DFT results

LDA run on TaWN2 in Imm2, neutral Ta vacancy (V_{Ta}), 32-atom supercell, referenced to the pure elements (remark: doubtful: it includes the strain energy of another functional's geometry) finished: E_form = 0.85 eV